Calculated properties

With transition-state theory on rev-vdW-DF2//r2SCAN+rVV10, we obtain for the reaction Si-H* + Si2H6 → Si-SiH3* + SiH4 (ligand exchange on a hydrogen-ended surface) on H-terminated Si(100)-(2×1) with one H per dimer atom (1.18 nm² cell) (remark: not checked against measurements) a log10 of the gas-surface reaction rate per available site (s⁻¹) at a reactant partial pressure of 1 Torr and 100 °C of -21.4, a log10 of the gas-surface reaction rate per available site (s⁻¹) at a reactant partial pressure of 1 Torr and 200 °C of -16.5, a log10 of the gas-surface reaction rate per available site (s⁻¹) at a reactant partial pressure of 1 Torr and 300 °C of -13.2, a log10 of the gas-surface reaction rate per available site (s⁻¹) at a reactant partial pressure of 1 Torr and 400 °C of -10.9, a log10 surface reaction rate constant (s⁻¹, from the adsorbed state, 100 °C) of -15.3 and a log10 surface reaction rate constant (s⁻¹, from the adsorbed state, 200 °C) of -9.4.
Calculations on the reaction H2(g) + Cl* → H* + HCl(g) (exchange with a surface group; the two bonds swap partners) at a surface Ge atom on Cl-covered Ge(111) (1.25 nm² cell) with transition-state theory on r2SCAN+rVV10 (remark: not checked against measurements) yield a log10 of the rate in s⁻¹ per unoccupied site for gas-phase reactant at 1 Torr crossing the barrier at 300 °C of -13.7, a log10 of the rate in s⁻¹ per unoccupied site for gas-phase reactant at 1 Torr crossing the barrier at 400 °C of -11.0 and a log10 of the rate in s⁻¹ per unoccupied site for gas-phase reactant at 1 Torr crossing the barrier at 500 °C of -9.1.
Calculations on the reaction O-H* + InMe3 → O-InMe2* + CH4 (first ligand exchange) on non-crystalline SiO2 bearing 4.1 surface OH groups per nm² (1.45 nm² cell) with transition-state theory on HSE06-D3(BJ)//r2SCAN+rVV10 with a CCSD(T) cluster correction (remark: r2SCAN+rVV10 missed its lab check on barriers; one patch of a glass that a learned potential made) yield a log10 of the gas-surface reaction rate per available site (s⁻¹) at a reactant partial pressure of 1 Torr and 400 °C of 4.0, a log10 surface reaction rate constant (s⁻¹, from the adsorbed state, 100 °C) of 9.4, a log10 surface reaction rate constant (s⁻¹, from the adsorbed state, 200 °C) of 10.1, a log10 surface reaction rate constant (s⁻¹, from the adsorbed state, 300 °C) of 10.5 and a log10 surface reaction rate constant (s⁻¹, from the adsorbed state, 400 °C) of 10.9.
With transition-state theory on HSE06-D3(BJ)//r2SCAN+rVV10 with a ωB97M-V cluster correction, we obtain for the etch step (*Ge)(*GeH)(*Si)Si(OH) + H2O(g) → (*Ge)(*Si)Si(OH)2 + *GeH2 (H2O breaking the Si-Ge dimer bond) on Si0.5Ge0.5(100)-(2×1), with one H on each dimer atom (at the Si that starts bonded to O at 1.66, Si at 2.36, Ge at 2.40 and Ge at 2.46 Å, whose 2.46 Å bond breaks, 1.22 nm² cell) (remark: r2SCAN+rVV10 missed its lab check on barriers; one random arrangement of the alloy) a log10 of the forward rate per vacant site (s⁻¹) from the gas at a reactant partial pressure of 1 Torr and 25 °C of -11.2, a log10 of the forward rate per vacant site (s⁻¹) from the gas at a reactant partial pressure of 1 Torr and 250 °C of -5.3, a log10 of the forward rate per vacant site (s⁻¹) from the gas at a reactant partial pressure of 1 Torr and 600 °C of -2.0, a log10 of the elementary-step rate constant in s⁻¹ from the adsorbed state at T = 25 °C of -7.7, a log10 of the elementary-step rate constant in s⁻¹ from the adsorbed state at T = 250 °C of 0.8 and a log10 of the elementary-step rate constant in s⁻¹ from the adsorbed state at T = 600 °C of 5.3.
With transition-state theory on RPBE//r2SCAN+rVV10, we obtain for the etch step (*N)2SnF2 + H2O(g) → (*N)SnF2(OH) + *NH (H2O breaking the Sn-N back bond; once the site has reacted with 1 HF; Sn in place of the reacting Si atom; the site also has a dative bond to *NH2) on β-Si3N4(0001) with NH2 and NH coverages of 6.0 and 6.0 nm⁻² (1.50 nm² cell) (remark: r2SCAN+rVV10 missed its lab check on barriers; a higher saddle may lie on the way) a log10 of the forward rate per vacant site (s⁻¹) from the gas at a reactant partial pressure of 1 Torr and 25 °C of -22.6, a log10 of the forward rate per vacant site (s⁻¹) from the gas at a reactant partial pressure of 1 Torr and 250 °C of -12.3, a log10 of the forward rate per vacant site (s⁻¹) from the gas at a reactant partial pressure of 1 Torr and 600 °C of -6.7 and a log10 of the elementary-step rate constant in s⁻¹ from the adsorbed state at T = 25 °C of -15.1.
Calculations on the ligand transfer F* + AlCl(CH3)2 → CH3* + AlFCl(CH3), which hands CH3 to a top Zr atom (originally bonded to 5 F and 3 O) on fluorinated monoclinic ZrO2(-111), with 18.0 F per nm² (1.33 nm² cell) with transition-state theory on rev-vdW-DF2//r2SCAN+rVV10 (remark: r2SCAN+rVV10 missed its lab check on barriers; a higher saddle may lie on the way; a lower path may exist; the barrier may be largely the molecule's release from another site; the products lie above the transition state; the starting site has a lower form; the surface is metastable, as it has a lower form) yield a base-10 logarithm of the forward rate per unoccupied site in s⁻¹, from the gas at 1 Torr, 250 °C of -2.8, a base-10 logarithm of the forward rate per unoccupied site in s⁻¹, from the gas at 1 Torr, 350 °C of -2.5, a log10 k_ads→TS (s⁻¹) at 150 °C, adsorbed state as reactant of -3.3, a log10 k_ads→TS (s⁻¹) at 250 °C, adsorbed state as reactant of -0.4 and a log10 k_ads→TS (s⁻¹) at 350 °C, adsorbed state as reactant of 1.6.